Computed values

Calculations on BaMgAsCl (space group P4/nmm) with DD-RSH-CAM yield a calculated bandgap energy of 2.48 eV.